With r²SCAN, we obtain for Co2Ir in Cm an atomic volume of 12.2 A^3/atom.